Simulation summary

pristine TiN(100), surface Ti atom (bonded to 5 N, and to N of the adsorbate; level with the adsorbate-free surface's top heavy atom; one of 2 alike) beside intact adsorbed Zr(NMe2)4, adsorption density 0.86 nm⁻² | r²SCAN ΔSCF on r²SCAN+rVV10 geometries (remark: its lab check passed, but had no case like this) | core-level Ti 2p3/2 binding-energy shift (relative to the substrate's own line): 0.18 eV | initial-state part of the Ti 2p3/2 shift (relative to the substrate's own line): 0.27 eV | final-state (screening) part of the Ti 2p3/2 shift (relative to the substrate's own line): -0.09 eV
bare, unpassivated (001) surface of the C54 polymorph of TiSi<sub>2</sub>, surface Ti atom (bonded to 8 Si, and to N of the adsorbate; 0.1 Å above the adsorbate-free surface's top heavy atom) beside intact adsorbed NMe3, adsorption density 0.64 nm⁻² | RPBE ΔSCF on r²SCAN+rVV10 geometries (remark: its lab check passed, but had no case like this; the thin slab distorts; the surface is metastable, as it has a lower form) | core-level Ti 2p3/2 binding-energy shift (relative to the substrate's own line): 0.68 eV